BiAlO₃ (R3c), lattice parameters set to BiFeO₃ values; DFT-PBEsol; theoretical band-gap energy 2.84 eV
ordered Zr₀.₅Ti₀.₅N (Cmmm); DFT-r2SCAN; cell length a 8.878 Å; lattice constant b 12.52 Å; lattice parameter c 3.128 Å; density ρ 6.384 g/cm3; avg. NN distance r_NN 2.165 Å; shortest Ti–neighbor distance in the first coordination shell 2.110 Å
ErS (Fm-3m), +2.4% uniaxial strain along [001]; DFT-PBE (remark: not the ground state); D(E) averaged from about 0.2 eV below to about 0.2 eV above E_F 3.657 states/eV per atom; mean magnitude of the group velocity on the Fermi surface 0.596 10⁵ m/s; spin polarization around the Fermi energy -94.29 %; maximum local spin moment 2.296 Bohr magnetons; strain energy E_s 6.222 meV per atom; applied uniaxial stress (σ > 0 for tension) 3.763 GPa
Pd3As (I-4), -1% biaxial strain in the (001) plane; DFT-r2SCAN; ε_zz (z normal to the (001) plane) 1.504 %
ScSn2BiO6 (Imm2), at 4 GPa; MACE-MPA-0+D3(BJ) (machine-learned potential); mean atomic volume 14.5 Å3/atom
Ga₂S₂Se (P3̄m1); DFT (LDA); D(E) averaged from about 0.2 eV below to about 0.2 eV above E_F 0.462 states/eV per atom
ordered Sc₀.₅Ga₀.₅N (P2/m), lattice parameters set to ScInN₂ values; DFT-r2SCAN; m_h* (harmonic average over directions) 0.769 m₀
PbGeSSe (Pmc2₁), -1.5% biaxial (010) strain at constant perpendicular cell length; PW91; theoretical direct band gap 0.947 eV
Li₈PtO₆ (R3̄), at p = 2.5 GPa; DFT-r2SCAN; mean atomic volume 8.2 Å3/atom
In₂CO (R3̄m); DFT-PBE; mean atomic volume 14.0 Å3/atom
HfGeO₄ (hafnium germanate) (P4̄m2); DFT-r2SCAN; electron effective mass 0.29 m₀
Sn₂Si (Imma), uniaxial [010] strain of -0.5%; DFT-PBE; theoretical band-gap energy 0.00 eV
ordered MgSe₀.₂₅Te₀.₇₅ (Pmm2); DFT-PBEsol; E_f -0.91 eV/atom
Al2AsSb (P3m1), -2% biaxial strain in the (0001) plane; DFT-PBEsol (remark: without LO-TO splitting); highest Γ-point phonon frequency 377 1/cm
TiVSi (R3m), at p = 3 GPa; DFT-PBEsol; mean atomic volume 15.0 Å3/atom
TaSi5C6 (P3m1); DFT-PBEsol; density ρ 4.971 g/cm3; avg. NN distance r_NN 1.908 Å; cell length a 3.115 Å; lattice parameter c 15.64 Å; mean distance d_avg of the 4 nearest atoms from the Ta site 2.061 Å